Computed values

With r²SCAN, we obtain for Co$_3$YH$_2$ (No. 166) a shear modulus of 36.4 GPa and a universal elastic anisotropy (A$_U$) of 2.0.